| Formula | Symmetry | Case | Theory | Remark | Surface energy σ [J/m^2] |
|---|---|---|---|---|---|
| TlAg₂AlS₄(100) slab | I4̄ | - | r2SCAN+rVV10 | - | 0.69 |
| Na₃Ge₃TaSi₂O₁₄(011̄1) slab | P321 | - | r²SCAN | perhaps lowered by a distortion | 1.18 |
| ZrSn₂(111) slab | Cmcm | - | r²SCAN | - | 0.92 |
| Ca9As2S6 | Pnma | (100) surface | r²SCAN | may be polar | 0.89 |
| Cs₂CaGeO₄(110) slab | I4̄ | - | r²SCAN | perhaps lowered by a distortion | 0.71 |
| La₂MgO₄(101) slab | Pbam | - | r²SCAN | - | 0.76 |
| CsSc₃ReRuSn(001) slab | I4/mmm | - | r²SCAN | - | 0.07 |
| YNi₂Zn₃(213̄0) slab | P6/mmm | no spin | PBEsol | - | 1.60 |
| Hf₅Si₃B(101̄0) slab | P6₃/mcm | - | r²SCAN | - | 1.93 |
| Ti₃SiN₂(101̄1) slab | P6₃/mmc | - | r²SCAN | - | 1.91 |
| CaReO₄(100) slab | P2₁/c | - | r²SCAN | - | 0.68 |
| AgIn23Sb8S48 | Pm | (100) surface | r²SCAN | perhaps lowered by a distortion | 0.33 |
| Y5Si3 | P63/mcm | (11-22) surface | r²SCAN | - | 1.25 |
| MoSi2-type HfPd₂(001) slab | - | - | r²SCAN | - | 1.70 |
| CuSiO₃(101̄) slab | C2/m | - | r2SCAN+U+rVV10 | - | 0.15 |
| B2 TiRe(310) slab | - | - | r²SCAN | - | 3.03 |